{"compound": "ZrO2 in space group Pca2₁ (No. 29)", "system": "(011) film biaxially strained by -1%, P reversal in 32 f.u., lowest path found, path unconstrained", "method": "HSE06 on r²SCAN+rVV10 geometries", "remark": "not checked against measurements", "ΔEsw (switching barrier) [meV per formula unit]": 36.2}
{"compound": "Hf(CH3)* dissociation to Hf(CH2)* + H* over Si-terminated HfSi(210) (lattice constants b < c < a)", "method": "optB88-vdW//rev-vdW-DF2", "remark": "this method puts whole depositions too far uphill", "surface reaction energy ΔE, each adsorbate in its own cell [eV]": 0.51}
{"compound": "Pd at the Ru(0001)/TiN(111) coincidence interface with N-terminated TiN", "system": "one solute atom per 1.01 nm², with TiN strained 0.3% and 0.3% to fit a 16:13 surface-cell match at 13.9° rotation", "method": "DFT (PBEsol)", "remark": "the same calculation in r2SCAN missed its lab check; an idealized interface, with no sites tried inside the TiN", "change in Griffith work of interfacial separation per solute atom (Rice-Wang, negative if embrittling), solute on the TiN fracture surface [eV]": 0.55}
{"compound": "ordered Mg0.5Zn0.5Se", "space_group": "P-4m2, #115", "system": "Ir_Mg, ordered phase of the alloy", "method": "r²SCAN+rVV10", "Bader charge on Ir for defect charge state q = +2 [e]": 0.32, "Bader charge on Ir for defect charge state q = +1 [e]": 0.30, "Bader charge on Ir for defect charge state q = 0 [e]": 0.24, "Bader charge on Ir for defect charge state q = -1 [e]": -0.01}
{"compound": "YAG (yttrium aluminium garnet)", "system": "Fe_Al, 24d site, 4-fold O coordination, mean distance 1.77 Å", "method": "r2SCAN meta-GGA", "Bader charge on Fe for defect charge state q = +3 [e]": 1.88, "Bader charge on Fe for defect charge state q = +2 [e]": 1.86, "Bader charge on Fe for defect charge state q = +1 [e]": 1.81, "Bader charge on Fe for defect charge state q = 0 [e]": 1.73, "Bader charge on Fe for defect charge state q = -1 [e]": 1.35, "Bader charge on Fe for defect charge state q = -2 [e]": 1.02}
{"compound": "O at the Σ5 (310)[001] symmetric tilt grain boundary in fcc Al", "system": "interstitial, 0.99 solute atoms per nm²", "method": "r2SCAN meta-GGA", "minimum O–Al separation [angstrom]": 1.86, "solute-induced expansion normal to the boundary (relative to the clean boundary) [angstrom]": 0.06}
{"compound": "monoclinic hafnium(IV) oxide", "space_group": "P21/c, #14", "system": "C_O–Sn_Hf pair, charge +2, on the O site with 3 Hf at 2.04 to 2.14 Å, atom: O with 1 C at 1.44 Å and 2 Hf at 2.16 to 2.17 Å, 1.4 Å from the defect", "method": "PBEsol ΔSCF on r²SCAN geometries", "remark": "such values missed their lab check", "O 1s core-level shift relative to the same site in the perfect crystal [eV]": 1.77, "O 1s core-level shift with respect to the site-averaged pristine bulk value [eV]": 1.53}
{"compound": "gas-phase abstraction Ti(CH3)2Cp2 + OH → Ti(CH2)(CH3)Cp2 + H2O", "method": "r²SCAN-D4//ωB97X-D3(BJ)", "remark": "the same calculation in ωB97M-V missed its lab check on transition metals' reaction enthalpies", "enthalpy of reaction at 298 K [kJ/mol]": -93.3}
{"compound": "a Ga dangling bond (backed by three N) near the interface of SiO2 on the polar faces of GaN", "system": "0.7 Å into the GaN from interface 1, the Ga face, (0001), of GaN against SiO2, total charge 0, reaction: among the atoms of Ga-H + HF, a step that breaks Ga-H and F-H and forms Ga-F, Ga-H and H-H", "method": "r2SCAN meta-GGA", "remark": "one path at one site in one model; a more direct path may be much lower; an end point may not be fully relaxed; the path dips below its end; not checked against measurements", "ETS − EFS [eV]": 0.10}
{"compound": "gas-phase proton-transfer reaction Ta(CH3O)4(OH) + H2O → Ta(CH3O)3(OH)2 + CH3OH", "method": "PBE0-D3(BJ)//ωB97X-D3(BJ)", "remark": "the same calculation in ωB97M-V missed its lab check on activation energies; the saddle lies below the separated products", "activation enthalpy ΔH‡ at 298 K for the singlet pathway from isolated reactants [kJ/mol]": -16.7}
{"compound": "wurtzite-type ZnO with calcium substituted on 50% of the cation sites", "system": "stress-free, Zn24Ca24O48 SQS supercell, one configuration", "method": "HSE06 hybrid DFT", "remark": "not checked against measurements", "basal-plane static dielectric constant at fixed strain": 8.44, "static relative permittivity εr along c at constant strain": 12.96}
{"compound": "a-In–Ga–Zn–O with cation ratio In:Ga:Zn = 1:4:1", "system": "O atom (bonded to 1 In and 2 Ga; 3.49 Å from the defect) at interstitial H (charge +1; as a hydroxyl; nearest metals Zn at 2.4 Å, In at 2.7 Å, In at 2.8 Å, Zn at 2.9 Å and Ga at 3.2 Å)", "method": "r2SCAN meta-GGA", "remark": "not checked against measurements; a learned potential made the glass; without the cell's charged background, about 0.2 eV higher per unit of positive charge; with the core hole its sign may differ", "O 1s binding energy shift in the initial-state approximation, relative to the O mean in the pristine film [eV]": -0.56, "initial-state O 1s core-level binding energy shift relative to the same atom in the defect-free structure [eV]": 0.10}
{"compound": "zinc blende boron monoarsenide", "system": "Sc_B", "method": "DD-RSH-CAM", "remark": "less sure for a partly filled d or f shell", "(1+/0) thermodynamic transition level above the valence band edge [eV]": 0.25, "(1+/0) thermodynamic transition level below the conduction band edge [eV]": 1.55}
{"compound": "magnesium monoxide (MgO)", "space_group": "Fm-3m, #225", "system": "Al_Mg–B_Mg pair, ground-state configuration in each charge state", "method": "HSE06 hybrid DFT", "remark": "not checked against measurements", "lowest principal value of the elastic dipole tensor for q = +2, EF = E_VBM (positive = expansive) [eV]": -3.7, "middle principal elastic dipole moment at charge +2, Fermi level at VBM (sign convention: positive expands the crystal) [eV]": -1.1, "elastic dipole tensor, max. principal value (q = +2, EF at VBM, > 0 for expansion) [eV]": 4.7}
{"compound": "amorphous In-Ga-Zn oxide (In:Ga:Zn = 2:3:1)", "system": "O atom (bonded to 3 Ga; 3.60 Å from the defect) at interstitial H (charge +1; as a hydroxyl; nearest metals Ga at 2.5 Å, Ga at 2.6 Å, Ga at 2.6 Å, Zn at 2.7 Å and In at 2.8 Å)", "method": "LAK on r²SCAN geometries", "remark": "such values missed their lab check; a learned potential made the glass", "¹⁷O quadrupolar coupling constant C_Q [MHz]": 4.05}
{"compound": "reaction Rh(EtCp)(cod)* + O* → Rh(cyclo[C(CHCH3)CHCHCHCH])(cod)* + OH* on Rh(100)", "system": "cod: 1,5-cyclooctadiene", "method": "harmonic transition-state theory on optB88-vdW//rev-vdW-DF2", "remark": "the same calculation in rev-vdW-DF2 missed its lab check on barriers; an adsorbed state has a lower form, perhaps behind a barrier", "log10 of the forward rate coefficient in s⁻¹ per surface site at 200 °C, for unit coverages of the reactants": 4.1, "log10 of the forward rate coefficient in s⁻¹ per surface site at 300 °C, for unit coverages of the reactants": 5.5, "log10 of the forward rate coefficient in s⁻¹ per surface site at 400 °C, for unit coverages of the reactants": 6.4}
{"compound": "single-layer Ga2O3 with an α-In2Se3-type structure", "system": "in a form with sixfold metals and the middle anion off-centre, on the polar form's lattice", "method": "DFT-LDA", "remark": "not checked against measurements", "relative energy (polar phase set to zero) [meV per 5-atom cell]": 61.41}
{"compound": "Ge(100)-p(2×2) (clean, buckled dimers)", "system": "C atom (in C2H6Al; bonded to 3 H and Al; one of 2 alike) of the adsorbed product of the step AlMe3 → AlMe2* + Me*, at a coverage of 0.78/nm²", "method": "HSE06 ΔSCF on r²SCAN+rVV10 geometries", "remark": "not checked against measurements; the product may have lower forms", "C 1s photoelectron binding-energy shift ΔEb, taking C bonded to 3 H and Al in gaseous (CH3)3Al as zero [eV]": -1.74}
{"compound": "hydroxylated (101) face of α-cristobalite SiO2 with 4.9 OH nm⁻² present as single silanols", "system": "band of the O-C stretch of CH2 bonded to C and O (mixed with the skeletal bend at CH2 bonded to C and O; rock of CH2 bonded to C and O; the lower in wavenumber of 2 such; one mode per cell) at the reacting site after the step O-HfCl3* + glycol → O-HfCl2(OCH2CH2OH)* + HCl (earlier: HfCl4 binds at O-H and loses Cl as HCl), cell covering 1.6 square nanometres", "method": "DFT (PBEsol)", "remark": "another conformer than in r2SCAN+rVV10; the product may have lower forms", "mean internuclear distance r of the bonds taking part in the stretch [angstrom]": 1.446}
{"compound": "cleavage of N2H4* into NH2NH* and H* on the (0001) face of ruthenium predosed with 3.1 Me-amd per square nanometre", "system": "1.59 nm² cell, Me-amd: N,N'-dimethylacetamidinate", "method": "rev-vdW-DF2", "remark": "not checked against measurements", "surface reaction energy ΔE, each adsorbate in its own cell [eV]": -0.85}
{"compound": "C-on-Ga substitution close to the Al2O3/GaN(0001) heterointerface", "system": "in the GaN, 1.3 Å away from interface 1 with Al2O3, gallium face (0001)", "method": "r2SCAN meta-GGA", "remark": "one site in one model; shallow levels aren't counted", "charge state with minimum formation energy at the GaN VBM [e]": 1, "charge state with the lowest formation energy for EF at the CBM of GaN [e]": 0.00}
{"compound": "exchange reaction SnH3(CH3)(g) + SiH4(g) → SnH4(g) + SiH3CH3(g)", "method": "PW6B95-D3(BJ)//ωB97X-D3(BJ)", "remark": "not checked against measurements", "enthalpy of reaction at 298 K [kJ/mol]": -18.5}
{"compound": "a-InGaZnO4 (low density, 5.24 g/cc)", "system": "In atom (bonded to 6 O; 3.64 Å from the defect) at an O vacancy with one H 3.1 Å away (charge -1; as H on metal; the missing O was bonded to 1 In, 2 Ga and 1 Zn; the metals nearest to the vacant site are Zn at 1.6 Å, In at 2.0 Å, Ga at 2.3 Å, In at 3.2 Å and Ga at 3.4 Å)", "method": "HSE06 on r²SCAN geometries", "remark": "such values missed their lab check, which had only other elements; a learned potential made the glass; it may ionize in a larger cell; metals trap two of the electrons, and in HSE06 such forms are almost never as stable as charge +1", "¹¹⁵In nuclear quadrupole coupling constant (C_Q) [MHz]": 283}
{"compound": "a 3-atom Sn cluster on Ir(111)", "system": "unreacted with the surface", "method": "DFT (PBEsol)", "remark": "the same calculation in r2SCAN+rVV10 missed its lab check", "energy of the heaped or upright form relative to the flat-lying form [eV]": 2.44}